Task: estimate the DFT-r2SCAN result for cleavage fracture on a (111) plane decorated with La_Ir substitutional defects in Ir [Fm-3m] (3.91 La per nm² or 1 per 4 primitive cells of the plane, neutral cell, cut between atomic planes 2.22 Å apart) (remark: not checked against measurements; r2SCAN probably overstates the clean faces' magnetism).
Answer: change in unrelaxed cleavage energy per La atom with respect to the pristine crystal -1.77 eV, peak tensile stress in unrelaxed cleavage 30.2 GPa and relative change in cohesive strength (peak traction) vs. the pure crystal -28.9 %